Calculated properties

crystal, symmetry, system, functional, ionization energy [eV]
monoclinic SrTcO3, C2/m, "(1 0 0) slab, d_slab = 18.2 Å", BLYP, 3.3
LiCaAs, Pnma, "(001) surface, 7.8 Å film", PBEsol, 2.7